First-principles data

Within PBE+D4, In4B2AsP5 (space group Cm) (remark: doubtful: it includes the strain energy of another functional's geometry) is found to have a mixing enthalpy with respect to Imm2 In2BAs3 and Imm2 In2BP3 of -16.05 meV/atom.
Within r²SCAN, the (11-20) face of In4GaAs2Sb3 (space group R3m) (4.4 Å thin film) (remark: doubtful: it includes the strain energy of another functional's geometry) is found to have a surface formation energy of 0.39 J/m2.
The (100) face of CaFe2PAs (space group I4mm) (5.8 Å thin film) was studied in LDA (remark: doubtful), where its workfunction equals 4.36 eV.
Ag on a lattice site (AgPt) in platinum (space group Fm-3m) (1 out of 27) was studied in MACE-MPA-0 (machine-learned potential), where its substitutional energy equals 0.17 eV.
Within MACE-MPA-0 (machine-learned potential), the (100) surface of GeSiO4 (space group Cmmm) (9.2 Å film) is found to have a surface formation energy of 1.20 J/m2.
In the lab, Al2O3 (R-3c) shows a C44 of 146 GPa (α (sapphire), single crystal), a Poisson's ratio of 0.25 (engineering ceramic), a longitudinal speed of sound of 10.52 km/s (corundum, ceramic), a transverse speed of sound of 6.4 km/s (corundum) and a Debye temperature of 1050 K (α, approximate value). alpha-alumina was studied in GGA-PBE, where its elastic constant C44 equals 131.6 GPa, its Poisson's ratio (Voigt–Reuss–Hill average) equals 0.238, its v_L (polycrystal) equals 10.51 km s⁻¹, its polycrystalline transverse sound velocity equals 6.157 km s⁻¹ and its elastic-constant Debye temperature T_D equals 986.1 K.
Neutral interstitial Te (Te_i) in BiSb3S3Te3 (space group Cm) (30-atom supercell, referenced to the pure elements) was studied in PBE+D3(BJ), where its formation energy equals 1.23 eV.
Within AM05, the (010) face of aluminum tantalate (space group Pbcn) (5.6 Å thin film) is found to have a CBM depth below vacuum of 3.00 eV.
The (001) face of c-silicon (hydrogen-terminated film, 20.5 Å thick) was studied in HSE06@PBE, where its VBM depth below vacuum equals 5.15 eV.
A neutral Ge vacancy defect (VGe) in GeSn3 (space group P2/m) (supercell of 32 atoms, under tin-rich conditions) was studied in r²SCAN (remark: doubtful: it includes the strain energy of another functional's geometry), where its formation energy equals 0.93 eV.
A freestanding sheet of CdI2-type hafnium disulfide (1 layer thick) was studied in rev-vdW-DF2, where its VBM depth below vacuum equals 6.59 eV.
The (11-20) face of O3-potassium chromium disulfide (3.6 Å thin film) was studied in LDA, where its largest atomic spin magnetic moment equals 2.952 Bohr magnetons.
Within GGA-PBEsol, O substituting for N in TaMoN (space group P4/nmm) (1 in 8) is found to have a substitutional energy of -0.65 eV.
In experiments on Co (fcc, Fm-3m), the work function is 5 eV. The (110) face of cobalt (space group Fm-3m) (12.2 Å thin film) was studied in GGA-PBE (remark: doubtful), where its workfunction equals 4.54 eV.
Within r²SCAN, P substituting for Te (next to 3 Sb) in GeSb2Te4 (space group R3m) (1 in 16) is found to have a unit-cell edge length a of 4.213 Å, a lattice constant c of 42.69 Å, a mean dopant–neighbour distance over the 3 closest atoms of 2.636 Å and a relative change in volume per atom of -3.355 %.
Within GLLB-SC, a (001) film of KCl (about 12 Å thick, with Tl for the outermost K) is found to have a calculated E_gap of 5.35 eV.
Within GGA-PBE, the (110) face of cubic lutetium dihydride (5.3 Å thin film) (remark: doubtful: it includes the strain energy of another functional's geometry) is found to have a surface formation energy of 1.24 J/m2.
Neutral interstitial In (In_i) in InGa2Al3N6 (space group P3m1) (supercell size: 36 atoms) was studied in GGA-PBEsol (remark: doubtful: the moment doesn't fit the electron count, so bands are partly filled on this k-mesh), where its net magnetic moment of the simulation cell (spin only) equals 0.505 Bohr magnetons and its largest atomic spin magnetic moment equals 0.088 Bohr magnetons.
Within GGA-PBEsol, a neutral O vacancy defect (VO) (next to 1 Nb and 1 Zr) in Ba2ZrNbO6 (space group P4/mmm) (supercell size: 30 atoms) is found to have an average nearest-neighbor outward relaxation at the defect site of 0.007 Å and a maximum atomic displacement in the host lattice of 0.055 Å.
CdPbSTe (space group R3m) was studied in MACE-MPA-0 (machine-learned potential), where its atomic volume equals 27.9 Å^3/atom.
Within TPSS, O substituting for Cl (site 3 of 3) in Rb3Mn2Cl7 (space group I4/mmm) (7.14% O) (remark: doubtful) is found to have a net magnetic moment of the simulation cell (spin only) of 1 Bohr magnetons and a largest atomic spin magnetic moment of 4.434 Bohr magnetons.
AgCu2AuSn2 (space group I4mm) was studied in PBE+D3(BJ), where its average DOS within approximately ±0.2 eV of the Fermi level equals 0.311 states/eV per atom.
Sb-site Mn (MnSb) (next to 6 Se) in GeSb2Se2Te2 (space group R3m) (1 out of 8) was studied in rev-vdW-DF2, where its substitutional energy equals -0.02 eV.
Within GGA-PBEsol, the (100) face of cotunnite (lead chloride) (space group Pnma) (11.3 Å thin film) is found to have an average nearest-neighbor distance ⟨d_NN⟩ of 2.781 Å, a vertical distance between the film's topmost and bottommost nuclei of 10.38 Å and a shortest nearest-neighbor distance of 2.622 Å.
A neutral Sc vacancy defect (VSc) in ScInAl2N4 (space group P3m1) (supercell size: 32 atoms) was studied in r2SCAN0, where its calculated HOMO-LUMO gap equals 2.191 eV, its net magnetic moment of the simulation cell (spin only) equals 1 Bohr magnetons and its largest atomic spin magnetic moment equals 0.597 Bohr magnetons.
The (110) face of β-brass (CuZn) (8.2 Å thin film) was studied in GGA-PBEsol, where its average nearest-neighbor distance ⟨d_NN⟩ equals 2.521 Å, its vertical distance between the film's topmost and bottommost nuclei equals 6.538 Å and its shortest nearest-neighbor distance equals 2.511 Å.
Within GGA-PBEsol, Pb3C2Ge (space group P3m1) is found to have an atomic volume of 22.3 Å^3/atom.
InGaAl8P10 (space group Pm) was studied in GGA-PBE, where its average nearest-neighbor distance around Ga (CN = 4) equals 2.378 Å and its average nearest-neighbor distance around In (CN = 4) equals 2.519 Å.
Within PET-OMAD-S (machine-learned potential), the (11-20) face of Ta2CN (space group P3m1) (4.8 Å thin film) is found to have a surface formation energy of 1.75 J/m2.
Within GGA-PBEsol, the (100) face of cobalt monoboride (space group Pnma) (7.6 Å thin film) is found to have a surface formation energy of 3.53 J/m2.
Neutral H at an interstitial site (H_i) in titanium monosilicide (space group Cmmm) (supercell size: 32 atoms) was studied in GGA-PBEsol, where its average DOS within approximately ±0.4 eV of the Fermi level equals 0.577 states/eV per atom.
Cs4Pb2SnGeI12 (space group Pm) was studied in revPBE (remark: doubtful: it includes the strain energy of another functional's geometry), where its E_f equals -0.92 eV/atom.